DFT results

Si (elemental silicon) (Fd-3m, cubic), recoil event initiated on the silicon sublattice, bonded to 4 Si, 144-atom cell at 0 K, kicked about 3° off [-3-1-1], 57° from pointing at a bonded neighbour, on a line that passes 0.2 Å from the Si atom 4.5 Å ahead, one trajectory after a recoil of 22.6 eV by r2SCAN molecular dynamics (remark: from the last frame, without relaxing) => residual Si vacancy count 1, total number of atoms left in interstitial, off-lattice or antisite positions 2, number of atoms that replaced another atom of the same element 1, final displacement of the primary knock-on atom 4.3 Å